Simulation summary

At the HSE06 hybrid DFT level, Nb3Au2 (I4/mmm) (-2.4% biaxial strain in the (001) plane) (remark: without LO-TO splitting) shows a highest phonon wavenumber at q = 0 (without LO–TO splitting) of 259 cm-1. According to HISS, MgGeAs2 (I-42d) has a calculated E_gap of 2.00 eV. According to PET-OMat-S (machine-learned potential), Nb2Mn (I4/mmm) has a shear modulus (VRH average) of 62.17 GPa, a Hill-averaged Young's modulus of 167.6 GPa, a second-order elastic constant C11 of 296.5 GPa, a second-order elastic constant C12 of 114.2 GPa, a second-order elastic constant C13 of 140.8 GPa and a second-order elastic constant C33 of 264.3 GPa. At the HSEsol+SOC level, CaHOBr (P6_3mc, hexagonal) (remark: without LO-TO splitting) shows a highest phonon wavenumber at q = 0 (without LO–TO splitting) of 3747 cm-1. According to HSE06 hybrid DFT, Cd2HgZnTe4 (P-4m2, tetragonal) has a calculated E_gap of 1.16 eV. At the DFT (PBEsol) level, Cd4Zn4S5Se3 (R3m, rhombohedral) shows an effective mass of electrons of 0.11 m0. According to DFT (PBEsol), Rb4STe (R-3m) has a lowest Γ-point phonon frequency excluding acoustic modes (imaginary reported as negative) of 39.65 cm-1, an average ε_∞ of 3.433 and an orientationally averaged refractive index in the long-wavelength limit of 1.853. According to GFN1-xTB (tight binding), GaAl2P3 (Imm2, orthorhombic) (-1% uniaxial strain along [100]) has a strain-induced change in total energy of 0.685 meV per atom and a stress along the uniaxial loading direction (positive for tension) of -1.032 GPa. At the SevenNet-0 (machine-learned potential) level, BaNiSi2 (R3m, rhombohedral) shows a lowest Γ-point phonon frequency excluding acoustic modes (imaginary reported as negative) of 74.05 cm-1. According to HSE06 hybrid DFT, ZrAl2 (P6/mmm) (-3% uniaxial strain along [1-100]) has a density of electronic states g(E) within roughly 0.2 eV on either side of the Fermi level of 0.266 states/eV per atom, an average Fermi velocity of 8.807 10⁵ m/s and a stress along the uniaxial loading direction (positive for tension) of -4.127 GPa. According to r2SCAN meta-GGA, ordered Mg0.5Cd0.5O (R3m, rhombohedral) (+3.6% biaxial strain in the (0001) plane) (remark: without LO-TO splitting) has a highest phonon wavenumber at q = 0 (without LO–TO splitting) of 548 cm-1. According to HSE06 hybrid DFT, Zn2Ga3AlO8 (R-3m, rhombohedral) has a calculated minimum vertical band gap of 4.881 eV. According to r2SCAN meta-GGA, NaMg2GaO4 (I-42m, tetragonal) has a V/N of 12.3 Å³/atom. At the r2SCAN meta-GGA level, InGa5B2Sb8 (R3m, rhombohedral) (-3% uniaxial strain along [11-20], other dimensions held) shows a strain-induced change in total energy of 8.559 meV per atom and a stress along the uniaxial loading direction (positive for tension) of -3.502 GPa. At the r2SCAN meta-GGA level, NaRuF6 (R-3, rhombohedral) (+1% biaxial strain in the (0001) plane, other dimensions held) shows a mean NN distance of 1.920 angstrom, a shortest center-to-vertex distance in the Ru coordination polyhedron of 1.867 angstrom and a maximum first-shell Ru–neighbour separation r_max of 1.867 angstrom. According to MS1, Au5Al (P4/mmm, tetragonal) (on the lattice of Pt5Al) has a density of electronic states g(E) within roughly 0.2 eV on either side of the Fermi level of 0.247 states/eV per atom. At the mBJ level, MgCd2ZnTe4 (R3m) shows a calculated minimum vertical band gap of 2.023 eV. At the HSE12s+SOC level, Na2PtS2 (Immm) shows a lowest Γ-point phonon frequency excluding acoustic modes (imaginary reported as negative) of 85.43 cm-1. According to r2SCAN meta-GGA, HfZrTi2Ni4Ge4 (Pm) (+1.12% shear strain between [010] and [001]) has a lowest Γ-point phonon frequency excluding acoustic modes (imaginary reported as negative) of 112.8 cm-1. At the CAM-B3LYP level, Ga2GeTe (I-42d, tetragonal) shows a calculated minimum vertical band gap of 3.085 eV. According to r2SCAN meta-GGA, ordered CdS0.4Te0.6 (I-4m2, tetragonal) has a lowest Γ-point phonon frequency excluding acoustic modes (imaginary reported as negative) of 29.57 cm-1. At the HSE06 hybrid DFT level, B2 VRu (Pm-3m) (-2% biaxial strain in the (111) plane) shows a calculated E_gap of 0.00 eV. When unstrained VRu (CsCl type, Pm-3m) is measured, the band gap is 0 eV (a metal, no gap). According to PET-OMat-S (machine-learned potential), FeAuNi (I4mm, tetragonal) has a formation energy of 0.06 eV atom⁻¹. According to DFT (PBEsol), Mn3WB8 (Fmmm, orthorhombic) (remark: doubtful: the cell and its end members may not have kept one structure) has an enthalpy of mixing ΔH_mix from the P6/mmm end members MnB2 and WB2 of 21.99 meV per atom.